When orthorhombic Pb₄SSe₅Sn₄Te₂ (space group Fmm2) is calculated with AM05 (remark: doubtful: it includes the strain energy of another functional's geometry), the energy of mixing from Pb2Sn2S3Te and Pb2Sn2Se3Te in the Pmm2 structure is -2.882 meV/atom.